First-principles data

ZnMg2O3 in #164, (11-20) in-plane biaxial strain of +1%, no out-of-plane cell relaxation; optB88-vdW; electron effective mass: 0.29 m_e
Al4As3Sb in #8; r2SCAN+D4; electron effective mass: 0.25 m_e
Mn2SeSO8 in #38, -1% (001) biaxial strain; DFT (PBE) (remark: doubtful); electron effective mass: 1.33 m_e
TiZr2HfO8 in #21, -3% strain applied along the [100] axis; revTPSS; electron effective mass: 0.87 m_e
HZO in #7; DFT (PBEsol) (remark: doubtful); electron effective mass: 1.76 m_e
In2TeSe in #8; PBE+D3(BJ) (remark: doubtful: the gap is so narrow that the bands may be inverted); electron effective mass: 0.06 m_e
BiYO2Te in #107; WC; electron effective mass: 0.17 m_e
hafnium oxide in #137, -1% (001) biaxial strain; DFT (PBEsol); electron effective mass: 0.82 m_e